Simulation summary

Compound  System  Theory  Result
the first intermediate in the aqueous cleavage of the Si-N bond of Si(NH2)2(OH)-NH2 (a cluster model of silicon nitride) by OH⁻ with N(CH3)4⁺  3 further explicit waters, etchant at 1 mol/L, its parts already together, associative path; at this point: adduct  B3LYP-D4/C-PCM  Si-N distance (bond to the leaving group) 1.775 Å
second transition state in the aqueous cleavage of the Si-N bond of Si(NHSiH3)F2-NHSiH3 (a cluster model of silicon nitride) by HO2⁻ (keeping its O-O bond)  3 further explicit waters, etchant at 1 mol/L, associative path; at this point: H transfer  B3LYP-D4/C-PCM  Si-N distance (bond to the leaving group) 1.882 Å; magnitude of the imaginary frequency 963 cm-1
first transition state in the aqueous cleavage of the Si-N bond of Si(NH2)2-NH in the ring Si(NH2)2NH(SiH2NH)3 (a cluster model of silicon nitride) by OH⁻  3 further explicit waters, etchant at 1 mol/L, associative path; at this point: Si-O forms  B3LYP-D4/C-PCM  Si-N distance (bond to the leaving group) 1.738 Å; magnitude of the imaginary frequency 146 cm-1; Si-O distance (forming bond) 2.466 Å; angle between the forming bond and the bond to the leaving group 80 degrees
third intermediate in the aqueous cleavage of the Si-N bond of SiF3-NHSi(NH2)3 (a cluster model of silicon nitride) by F⁻  3 further explicit waters, etchant at 1 mol/L, associative path; at this point: adduct  B3LYP-D4/C-PCM  Si-N distance (bond to the leaving group) 1.822 Å; Si-O distance (new bond) 1.791 Å; angle between the new bond and the bond to the leaving group 91 degrees
the fifth transition state in the aqueous cleavage of the Si-N bond of Si(SiH3)2(NH2)-NHSiH3 (a cluster model of silicon-rich nitride) by OH⁻  3 further explicit waters, etchant at 1 mol/L, associative path; at this point: 2 Si-N bonds break and H transfer  B3LYP-D4/C-PCM  Si-N distance (bond to the leaving group) 2.421 Å; magnitude of the imaginary frequency 103 cm-1
the intermediate in the aqueous cleavage of the Si-N bond of Si(CH2SiH3)(OH)2-NHSiH3 (a cluster model of SiCN) by HF2⁻ with NH4⁺  3 further explicit waters, etchant at 1 mol/L, its parts already together, associative path; at this point: adduct  B3LYP-D4/C-PCM  Si-N distance (bond to the leaving group) 2.103 Å; Si-F distance (new bond) 1.705 Å; angle between the new bond and the bond to the leaving group 176 degrees
first transition state of H3PO4-mediated Si-N bond cleavage in Si(NHSiH3)(OH)2-NHSiH3 (silicon nitride cluster) with H3O⁺ present, in water  3 further explicit waters, etchant at 1 mol/L, its parts already together, associative path; at this point: Si-O forms  B3LYP-D4/C-PCM  Si-N distance (bond to the leaving group) 1.701 Å; magnitude of the imaginary frequency 74 cm-1; Si-O distance (forming bond) 2.373 Å; angle between the forming bond and the bond to the leaving group 80 degrees
second transition state in the aqueous cleavage of the Si-N bond of Si(OH)-NH at a corner of the cage Si4(NH)6, whose other corners bear H (a cluster model of silicon nitride) by H3PO4  3 further explicit waters, etchant at 1 mol/L, associative path; at this point: H transfer  B3LYP-D4/C-PCM  Si-N distance (bond to the leaving group) 1.735 Å; magnitude of the imaginary frequency 784 cm-1
an intermediate of the gas-phase ligand exchange Rh(Me-amd)(CO)2 + SiH3N(CH3)2 → Rh(N(CH3)2)(CO)2 + SiH3N(C(CH3)(NCH3))(CH3)  singlet, with both the old and the new bonds; Me-amd: N,N'-dimethylacetamidinate  ωB97X-D3(BJ)  Si-N distance (bond that the reaction forms) 1.85 Å; Si-N Mayer bond order (bond that the reaction forms) 0.77
second saddle point on the pathway for aqueous-phase Si–N cleavage by H3PO4 in a SiF3–NHSiF3 cluster representing silicon nitride  3 further explicit waters, etchant at 1 mol/L, associative path; at this point: Si-O forms  B3LYP-D4/C-PCM  Si-N distance (bond to the leaving group) 1.740 Å; magnitude of the imaginary frequency 71 cm-1; Si-O distance (forming bond) 2.868 Å; angle between the forming bond and the bond to the leaving group 80 degrees
TS1 for cleavage of the Si–N bond of Si(NH2)3–NH2 (silicon nitride cluster model) by aqueous HF  1 further explicit water, etchant at 1 mol/L, associative path; at this point: Si-F forms  B3LYP-D4/C-PCM  Si-N distance (bond to the leaving group) 1.702 Å; magnitude of the imaginary frequency 178 cm-1; Si-F distance (forming bond) 2.350 Å; angle between the forming bond and the bond to the leaving group 79 degrees
the first intermediate in the aqueous cleavage of the Si-N bond of Si(CH2SiH3)(OH)2-NHSiH3 (a cluster model of SiCN) by OH⁻ with N(CH3)4⁺  3 further explicit waters, etchant at 1 mol/L, its parts already together, associative path; at this point: adduct  B3LYP-D4/C-PCM  Si-N distance (bond to the leaving group) 1.748 Å
IM2 along the aqueous-phase pathway for Si–N bond breaking by the OH⁻ anion in the Si(OH)3-NHSiH3 cluster model of silicon nitride  6 further explicit waters, etchant at 1 mol/L, associative path; at this point: adduct  B3LYP-D4/C-PCM  Si-N distance (bond to the leaving group) 2.155 Å
the second transition state in the aqueous cleavage of the Si-N bond of Si(OH)3-NHSiF3 (a cluster model of silicon nitride) by water (helped by H3PO4)  3 further explicit waters, etchant at 1 mol/L, associative path; at this point: H transfer  B3LYP-D4/C-PCM  Si-N distance (bond to the leaving group) 2.047 Å; magnitude of the imaginary frequency 704 cm-1
initial intermediate in the scission of the Si-N bond of SiF3-NHSiH3, a molecular model of silicon nitride, by HF(aq)  2 further explicit waters, etchant at 1 mol/L, associative path; at this point: adduct  B3LYP-D4/C-PCM  Si-N distance (bond to the leaving group) 1.749 Å
intermediate for breaking the Si-N bond of Si(CH2SiH3)(OH)2-NHSiH3 by H3PO4 with H3O⁺ in water, with Si(CH2SiH3)(OH)2-NHSiH3 as a cluster model of SiCN  3 further explicit waters, etchant at 1 mol/L, its parts already together, associative path; at this point: adduct  B3LYP-D4/C-PCM  Si-N distance (bond to the leaving group) 2.015 Å
intermediate in the aqueous cleavage of the Si-N bond of Si(OSi(OH)3)(OH)2-NHSiH3 (a cluster model of nitride with silica on it) by H2F3⁻  3 further explicit waters, etchant at 1 mol/L, associative path; at this point: adduct  B3LYP-D4/C-PCM  Si-N distance (bond to the leaving group) 1.985 Å; Si-F distance (new bond) 1.710 Å; angle between the new bond and the bond to the leaving group 178 degrees
second intermediate formed during Si–N scission of Si(NH2)2(OH)-NHSiH3 (Si3N4 cluster model) by aqueous H3PO4  6 further explicit waters, etchant at 1 mol/L, associative path; at this point: adduct  B3LYP-D4/C-PCM  Si-N distance (bond to the leaving group) 1.737 Å
third intermediate in the aqueous cleavage of the Si-N bond of SiF2-NH in the ring SiF2NH(SiH2NH)3 (a cluster model of silicon nitride) by water (helped by H3PO4)  3 further explicit waters, etchant at 1 mol/L, associative path; at this point: adduct  B3LYP-D4/C-PCM  Si-N distance (bond to the leaving group) 1.960 Å
the first intermediate in the aqueous cleavage of the Si-N bond of Si(NH2)3-NH2 (a cluster model of silicon nitride) by HF2⁻  no further explicit waters, etchant at 1 mol/L, associative path; at this point: adduct  B3LYP-D4/C-PCM  Si-N distance (bond to the leaving group) 1.747 Å; Si-F distance (new bond) 1.739 Å; angle between the new bond and the bond to the leaving group 91 degrees
first transition state in the aqueous cleavage of the Si-N bond of Si(NH2)2(OH)-NHSiH3 (a cluster model of silicon nitride) by acid hydrolysis with H3O⁺  6 further explicit waters, etchant at 1 mol/L, associative path; at this point: Si-O forms  B3LYP-D4/C-PCM  Si-N distance (bond to the leaving group) 1.710 Å; magnitude of the imaginary frequency 105 cm-1; Si-O distance (forming bond) 2.369 Å; angle between the forming bond and the bond to the leaving group 84 degrees
the second intermediate in the aqueous cleavage of the Si-N bond of SiF3-N(SiH3)2 (a cluster model of silicon nitride) by acetic acid  3 further explicit waters, etchant at 1 mol/L, associative path; at this point: adduct  B3LYP-D4/C-PCM  Si-N distance (bond to the leaving group) 1.739 Å; Si-O distance (new bond) 1.684 Å; angle between the new bond and the bond to the leaving group 124 degrees
INT3 of OH⁻ attack on the Si-N bond of the Si₃N₄ cluster model SiF3-NHSiH3 in aqueous solution  6 further explicit waters, etchant at 1 mol/L, associative path; at this point: adduct  B3LYP-D4/C-PCM  Si-N distance (bond to the leaving group) 2.009 Å
Int-1 in the hydrolytic cleavage of the Si-N bond of the silicon nitride model Si(OH)3-NHSi(NH2)3 by water in solution  3 further explicit waters, in pure water, associative path; at this point: adduct  B3LYP-D4/C-PCM  Si-N distance (bond to the leaving group) 1.754 Å